At the r2SCAN + T-matrix and Boltzmann transport level, a silver substitutional on zinc (Ag_Zn) in GaInO4Zn in R3m (ordered model, charge +1, no free-carrier scattering, averaged over directions) (remark: this method missed its lab check on dopants that give free carriers; the defect's scattering is probably a little low; the real, disordered material conducts heat much less well) shows a lattice heat conductivity for 1 × 10¹⁷ defects per cubic centimetre at 300 K of 24.0 W/mK, a κL at 300 K with 1 × 10¹⁸ defects/cm³ of 23.8 W/mK, a phononic thermal conductivity at 300 K with 1 × 10¹⁹ defects per cubic centimetre of 22.7 W/mK, a 300 K lattice thermal conductivity at a defect density of 1E20 cm-3 of 18.3 W/mK and a κL at 300 K with 1 × 10²¹ defects/cm³ of 10.6 W/mK.